Calculations on N-site B (B_N) (site 3 of 3) in Ti5ZrN6 in No. 164 (5.56% B doping) with PBE yield a D(E) averaged from about 0.4 eV below to about 0.4 eV above EF of 0.397 states/eV per atom.
With PBE+D3, we obtain for a 2D sheet of BiSbSe2Te in No. 160 (3 monolayers) an ionization energy of 5.26 eV.
With PBE, we obtain for a (10-10) surface slab of CaLi2 (≈11 Å thick, Ca → Sr substitution at the outermost Ca sites) a vacuum work function of 2.49 eV.
With r2SCAN, we obtain for a neutral N self-interstitial (N_i) in δ-MoN in No. 186 (32-atom simulation cell, Mo-rich chemical potentials) an energy of formation of 8.39 eV.
With PBE, we obtain for a neutral O vacancy defect (Vac_O) (site 1 of 3) in WTi3O8 in No. 65 (supercell of 24 atoms) a mean outward relaxation of the nearest neighbours around the defect of 0.323 Å and a largest atomic shift in the host crystal of 0.405 Å.
With PBE, we obtain for the (001) facet of Ru2GaBi in No. 4 (t_film = 15.2 Å) a vacuum work function of 4.05 eV.
Calculations on the (110) facet of Ta3MoCo2 in No. 42 (t_film = 4.2 Å) with SevenNet-l3i5 (machine-learned potential) yield an E_surf of 2.12 J/m².
Calculations on a 2D sheet of NiGaS2Br2 in No. 25 (2 monolayers) with r2SCAN yield a vacuum work function of 5.89 eV.